compound  case  functional  remark  O 1s binding energy (referenced to the vacuum level of the adsorbate-free surface, calibrated to one measured line) [eV]  O 1s binding energy shift relative to the substrate peak [eV]  initial-state component of the O 1s binding energy shift with respect to the substrate line [eV]  final-state term of ΔE_B(O 1s) relative to the substrate peak [eV]
amorphous Al2O3 surface at a coverage of 7.2 OH per nm²  surface O atom (bonded to Al, and to Si of the adsorbate; 0.1 Å below the adsorbate-free surface's top heavy atom) beside the adsorbed product of the step O-H* + SiH3(NiPr2) → O-SiH3* + HNiPr2, coverage = 0.90/nm2  r²SCAN ΔSCF on r²SCAN+rVV10 geometries  its lab check passed, but had no case like this; one small patch, and a learned potential made the glass; the surface is metastable, as it has a lower form; the product may have lower forms  535.96  -0.08  -0.56  0.48